| Crystal | Space group | System | Method | ΔE per 8-atom cell with respect to the non-spin-polarized state [eV] |
|---|---|---|---|---|
| Al3Sc | Pm-3m | free-standing 0.55 nm diameter [110] nanowire, 8 atoms per repeat, as Al6Sc2, in a competing spin state with moments of up to 0.06 μB that sum to 0.12 μB | r2SCAN | -0.003 |